Computed values

| Formula | Symmetry | Functional | Remark | Enthalpy of formation [eV/atom] |
|---|---|---|---|---|
| WPt3Cu2 | No. 123 | PET-OMAD-S (machine-learned potential) | - | -0.21 |
| Ag2PbSeTe2 | No. 36 | LDA | doubtful: it includes the strain energy of another functional's geometry | 0.02 |
| LiGeAs | R-3m | MACE-MPA-0 (machine-learned potential) | doubtful: it includes the strain energy of another functional's geometry | -0.23 |
| RhAl6Ge2 | No. 189 | OFR2 | - | -0.25 |
| InGa3P3Bi | No. 160 | TM | doubtful: it includes the strain energy of another functional's geometry | -0.11 |
| Bi4Se4I3Cl | No. 8 | PBEsol+D3(BJ) | doubtful: it includes the strain energy of another functional's geometry | -0.60 |
| InGaSb2 | No. 10 | r²SCAN | - | 0.07 |
| CaAg4Au | R3m | PBEsol | - | -0.24 |
| Sc2InYN4 | P2/m | WC | doubtful: it includes the strain energy of another functional's geometry | -1.67 |
| MgLa2Y | No. 99 | r²SCAN | - | -0.04 |
| ScAg5Si | P4/mmm | rev-vdW-DF2 | doubtful: it includes the strain energy of another functional's geometry | 0.05 |
| RhNi2Zn3 | No. 123 | r²SCAN+rVV10 | - | -0.32 |
| K2TlTaSe4 | I-42m | MACE-MPA-0+D3(BJ) (machine-learned potential) | - | -0.96 |
| GaScO3 | No. 161 | PBEsol | - | -2.74 |
| FrK3F4 | No. 65 | PET-MAD-S 1.6 (machine-learned potential) | - | -2.83 |
| Li3SbO4 | No. 218 | MACE-MPA-0 (machine-learned potential) | - | -1.82 |
| Ta2WB2 | No. 127 | revTPSS | - | -0.74 |
| NaRuO3 | No. 167 | HSE06 | - | -1.18 |
| AgCNTe | No. 58 | PBEsol | - | 0.43 |
| La2NiZnC | No. 123 | PET-OMat-S (machine-learned potential) | - | -0.28 |
| BSi2Bi | No. 122 | PET-OMAD-S (machine-learned potential) | - | 0.26 |
| WRuAg2 | I-4m2 | PET-OMat-S (machine-learned potential) | - | 0.58 |
| SrH2PbO2BrCl | Cm | PBEsol | - | -1.66 |
| V2TiMoSi4 | Pm | MACE-MPA-0 (machine-learned potential) | - | -0.47 |
| NiMgGe | No. 129 | r²SCAN+rVV10 | doubtful: it includes the strain energy of another functional's geometry | -0.35 |
| GaAl3PSb3 | No. 8 | r²SCAN | - | -0.32 |
| HfSe5 | No. 63 | rVV10 | - | -0.61 |
| YAu5 | No. 216 | SevenNet-0 (machine-learned potential) | - | -0.46 |
| TaIr7 | No. 225 | SevenNet-0 (machine-learned potential) | - | -0.31 |
| SrNbF7 | No. 11 | r²SCAN | - | -3.73 |
| KNa3O2 | No. 115 | LDA | doubtful: it includes the strain energy of another functional's geometry | -1.32 |
| BaIrBr6 | No. 166 | SCAN | doubtful: it includes the strain energy of another functional's geometry | -1.20 |